First-principles data

Calculations on MgZn2-type W₂Ni₃Si with GGA-PBEsol yield a density of states N(E) averaged over approximately E_F ± 0.4 eV of 0.942 states/eV per atom.

Calculations on a neutral Co-site vacancy in CoAl₃ [P4/mmm, no. 123] (supercell of 32 atoms) with GGA-PBE yield a density of states N(E) averaged over approximately E_F ± 0.4 eV of 0.493 states/eV per atom.

With GGA-PBE, we obtain for VIr₃ [I4/mmm, no. 139] a density of states N(E) averaged over approximately E_F ± 0.4 eV of 0.804 states/eV per atom.

Calculations on Ba₂HgBi₂ [Ibam, no. 72] with PBE+D3 yield a density of states N(E) averaged over approximately E_F ± 0.4 eV of 0.276 states/eV per atom.

Calculations on an Al dopant on a Si site (site 1 of 5) in GeSi₅C₅Sn [P3m1, no. 156] (site fraction 1/20) with vdW-DF-C09 yield a density of states N(E) averaged over approximately E_F ± 0.4 eV of 0.095 states/eV per atom.

With r2SCAN meta-GGA, we obtain for a Nb dopant on a Ti site in D022 TiAl₃ (site fraction 1/9) a density of states N(E) averaged over approximately E_F ± 0.4 eV of 0.382 states/eV per atom.

With GGA-PBE, we obtain for a Sc dopant on an Al site (site 3 of 6) in Al₃N₂P [P3m1, no. 156] (site fraction 1/18) a density of states N(E) averaged over approximately E_F ± 0.4 eV of 0.054 states/eV per atom.

With DFT-LDA, we obtain for CuGaS₂ [Cm, no. 8] (ε_biaxial = -1%, strain plane (10-10)) a density of states N(E) averaged over approximately E_F ± 0.4 eV of 0.161 states/eV per atom.

Calculations on Ag substituting for Pd in Pt3PdSi2 [C222] (1 in 4) with GGA-PBE yield a density of states N(E) averaged over approximately E_F ± 0.4 eV of 0.320 states/eV per atom.

Calculations on MoReS₂Te₂ [Imm2, no. 44] with GGA-PBEsol yield a density of states N(E) averaged over approximately E_F ± 0.4 eV of 0.424 states/eV per atom.

With rev-vdW-DF2, we obtain for Mo₃ReS₈ [Pmm2, no. 25] a density of states N(E) averaged over approximately E_F ± 0.4 eV of 0.247 states/eV per atom.

Calculations on SrMg₂ [P6₃/mmc, no. 194] with AM05 yield a density of states N(E) averaged over approximately E_F ± 0.4 eV of 0.708 states/eV per atom.

With r2SCAN meta-GGA, we obtain for Pd₂AuInSn [P3m1, no. 156] a density of states N(E) averaged over approximately E_F ± 0.4 eV of 0.389 states/eV per atom.

Calculations on a neutral Ti-on-Li antisite defect in LiTi₃S₆ [P-3m1, no. 164] (supercell of 40 atoms) with GFN1-xTB (tight binding) (remark: doubtful: it relaxed to a cell whose proportions differ from the given one's by over 8%) yield a density of states N(E) averaged over approximately E_F ± 0.4 eV of 1.070 states/eV per atom.

With LAK, we obtain for Nb₄AlC₃ MAX phase a density of states N(E) averaged over approximately E_F ± 0.4 eV of 0.310 states/eV per atom.

Calculations on HfZr₃ [P6₃/mmc, no. 194] with GGA-PBEsol yield a density of states N(E) averaged over approximately E_F ± 0.4 eV of 1.012 states/eV per atom.

Calculations on ZrTiS3Se [P3m1] with r²SCAN+D3(BJ) (remark: doubtful: the average over energy may be far from the value at the Fermi level itself, and can even change the other way) yield a density of states N(E) averaged over approximately E_F ± 0.4 eV of 0.196 states/eV per atom.

With RPBE, we obtain for CsTiI3 [Pm-3m] (remark: doubtful) a density of states N(E) averaged over approximately E_F ± 0.4 eV of 0.657 states/eV per atom and a spin polarisation of the electronic states near the Fermi level of 99.70 %.

With GGA-PBE, we obtain for a Zr dopant on a Ti site in TiTaAl₄ [Amm2, no. 38] (doped with 16.7% zirconium) a density of states N(E) averaged over approximately E_F ± 0.4 eV of 0.433 states/eV per atom.

Calculations on corundum-type Ti2O3 [R-3c] with DFT-LDA (remark: doubtful) yield a density of states N(E) averaged over approximately E_F ± 0.4 eV of 0.475 states/eV per atom.

Calculations on NbSiC₂ [R3m, no. 160] with DFT-LDA yield a density of states N(E) averaged over approximately E_F ± 0.4 eV of 0.414 states/eV per atom.

Calculations on PtNiTe₂ [R3m, no. 160] (ε_biaxial = +1%, strain plane (0001)) with rev-vdW-DF2 yield a density of states N(E) averaged over approximately E_F ± 0.4 eV of 0.525 states/eV per atom.

Calculations on simple cubic Ge with GGA-PBE yield a density of states N(E) averaged over approximately E_F ± 0.4 eV of 0.479 states/eV per atom.

With optB88-vdW, we obtain for CSi₃ [P2/m, no. 10] a density of states N(E) averaged over approximately E_F ± 0.4 eV of 0.103 states/eV per atom.